N1 Ta2 [P-31m], Al_Ta center
functional: RPBE on r²SCAN geometries
remark: not checked against measurements
solution energy of Al relative to bulk Al and bulk Ta: 1.28 eV

PtAl [P213], free-standing 2.93 nm thick (100) film, 24 atomic layers, both faces Al/Pt-terminated and cut 0.92 Å above the next Al/Pt layer
functional: PBEsol on rescaled r²SCAN geometries
remark: not checked against measurements
formation energy per atom relative to the parent bulk crystal at 0 K: 0.101 eV per atom
excess energy per unit nominal surface area at 0 K: 1.64 J/m2

freestanding (11-20)-oriented film of wurtzite ZnO (P63mc, 10 cation layers thick), adsorbate density 1 H2O/29 Å² on each face
functional: r²SCAN+rVV10
remark: not checked against measurements
cation layer 1–2 spacing (surface layer = 1, avg. of both sides): 1.455 Å
cation layer 2–3 spacing (surface layer = 1, avg. of both sides): 1.663 Å
cation layer 3–4 spacing (surface layer = 1, avg. of both sides): 1.592 Å
cation layer 4–5 spacing (surface layer = 1, avg. of both sides): 1.627 Å
cation layer 5–6 spacing (surface layer = 1, avg. of both sides): 1.605 Å

OH-covered Cu2O(100) (5.6 bridging OH per nm²), a model for native Cu oxide, MoCl5 adsorbed on a full inhibitor layer of bis(dimethylamino)dimethylsilane (bound by SiMe2(NMe2)2 + H* → SiC4H12N* + C2H7N; 1.4 per nm²), less one molecule per cell,, 1.43 nm² periodic slab model
functional: rev-vdW-DF2//r²SCAN+rVV10
remark: not checked against measurements
molecular adsorption energy, E(surface + molecule) − E(surface) − E(molecule): -2.18 eV

clean α-Al2O3(0001) slab, surface Al atom (bonded to 3 O, and to F of the adsorbate; 0.3 Å above the adsorbate-free surface's top heavy atom) beside intact adsorbed XeF2, surface concentration Γ = 0.73 nm⁻²
functional: r²SCAN ΔSCF on r²SCAN+rVV10 geometries
remark: its lab check passed, but had no case like this; at best metastable, as a reacted form is lower
binding energy offset of the aluminum 2p3/2 photoemission peak from the substrate's own peak: -0.16 eV
Al 2p3/2 core-level shift excluding final-state screening, relative to the same line of the substrate: -0.59 eV
Al 2p3/2 core-level shift from the substrate line (final-state part only): 0.43 eV

aqueous cleavage of the Si-O bond of Si(CH3)3-OSiH3 (a cluster model of a low-k organosilicate) by HF with acetic acid, direct reaction with 1 M pre-associated etchant without forming an adduct, 3 extra explicit solvent waters
functional: LC-ωPBE-D3(BJ)/SMD//B3LYP-D4
remark: this method missed its lab check
ΔGRC relative to isolated reactants (T = 25 °C): 22.6 kJ/mol
ΔG‡ relative to separated reactants (Si–F forming, Si–O breaking, 2 H transfers, 25 °C): 94.5 kJ/mol
G(product complex) − G(separated reactants) at 25 °C: 16.0 kJ/mol

amorphous In-Ga-Zn-O (In:Ga:Zn = 5:1:3), O atom (bonded to 4 In; 3.93 Å from the defect) at interstitial H (charge +1; as a hydroxyl; nearest metals In at 2.6 Å, Zn at 2.6 Å, In at 2.6 Å, In at 2.6 Å and In at 2.7 Å)
functional: r2SCAN
remark: not checked against measurements; a learned potential made the glass; without the cell's charged background, about 0.2 eV higher per unit of positive charge; with the core hole its sign may differ
O 1s XPS binding energy shift (initial-state approximation) referenced to the mean of all O sites in the defect-free film: -0.05 eV
ΔEB(O 1s, initial state) with respect to the same site in the defect-free cell: 0.11 eV

gaseous AlI3, name: aluminium triiodide
functional: ωB97M-V//ωB97X-D3(BJ)
VIE: 9.68 eV
adiabatic ionization potential: 9.39 eV

Al1 Ir1 [Pm-3m], V_Ir center
functional: PBEsol + dilute-defect thermodynamics
remark: the same calculation in r2SCAN missed its lab check on diffusion in compounds; pairs of vacancies form at almost no cost in this crystal
effective formation energy at 300 °C in the stoichiometric crystal: 0.12 eV
E_f^eff (300 °C, 0.2 at.% excess Al): 0.01 eV
E_f^eff (300 °C, 0.2 at.% excess Ir): 0.23 eV

ZB GaAs, Li_i center, q = +1, n_def = 1 × 10²⁰ cm⁻³, no scattering by free carriers
functional: PBEsol (partly with r²SCAN force constants) + T-matrix and Boltzmann transport
remark: the same calculation in r2SCAN missed its lab check on dopants that give free carriers; the defect's scattering is probably a little low
lattice thermal conductivity κL at room temperature with the defect modeled as a massless force-constant perturbation: 30.9 W/(m·K)

Ru monomer at an A step (square microfacet) on Ru(0001), with In at every third edge site
functional: transition-state theory on r²SCAN+rVV10 with PBEsol's prefactor
remark: this method missed its lab check on barriers; the adatom is metastable, as it's lower once it enters or rearranges the surface; the slab's magnetism may be an artefact; the added element's arrangement is assumed
ledge-diffusion hop rate per path along the step bottom at 25 °C: 5.4e-10 s⁻¹
ledge-diffusion hop rate per path along the step bottom at 100 °C: 1.5e-05 s⁻¹
ledge-diffusion hop rate per path along the step bottom at 250 °C: 1.8 s⁻¹
ledge-diffusion hop rate per path along the step bottom at 400 °C: 1200 s⁻¹

4H-SiC, Ta_C center, 4H polytype, C k site, charge state +1, Ta relaxed off-site, free-carrier scattering neglected, defect concentration 1×10²⁰ cm⁻³
functional: HSE06 (partly with r²SCAN force constants) + T-matrix and Boltzmann transport
remark: the same calculation in r2SCAN missed its lab check on dopants that give free carriers; from a small supercell, whose images affect the defect strongly
⟨τph-def⁻¹⟩ at 2 THz (mass difference only): 4.1 ns⁻¹
⟨τph-def⁻¹⟩ at 3 THz (mass difference only): 49 ns⁻¹
⟨τph-def⁻¹⟩ at 4 THz (mass difference only): 660 ns⁻¹
⟨τph-def⁻¹⟩ at 6 THz (mass difference only): 150 ns⁻¹
⟨τph-def⁻¹⟩ at 8 THz (mass difference only): 64 ns⁻¹
⟨τph-def⁻¹⟩ at 12 THz (mass difference only): 80 ns⁻¹